Calculated properties

PBEsol gives Ba2SmTaO6 (R-3) a ΔE(f → empty bands) in the Hubbard-I limit of 6.1 eV.

PBEsol predicts that Ho2CuSb4 (P42/nmc) has a ΔE(f → empty bands) in the Hubbard-I limit of 5.8 eV.

PBEsol gives YbRhIn4 (Pmma) a ΔE(f → empty bands) in the Hubbard-I limit of 0.7 eV.

PBEsol gives YbRhH3 (Pm-3m) a ΔE(f → empty bands) in the Hubbard-I limit of 0.7 eV.